H in an interstitial position (H_i) in Sn2P2Se6 (P21/c) was studied in DD-RSH-CAM (remark: further charges may be stable), where its (+/−) transition level above the valence band equals 1.11 eV and its (+/−) transition level below the conduction band equals 0.62 eV.
Within DD-RSH-CAM, a N-on-S substitution (N_S) in Ba2BiInS5 (Cmc21) (site 4a at 0 0.04 0.63) is found to have a (+/0) donor level above the valence band of 0.49 eV, a (+/0) donor level below the conduction band of 2.11 eV, a (0/−) acceptor level above the valence band of 0.76 eV and a (0/−) acceptor level below the conduction band of 1.84 eV.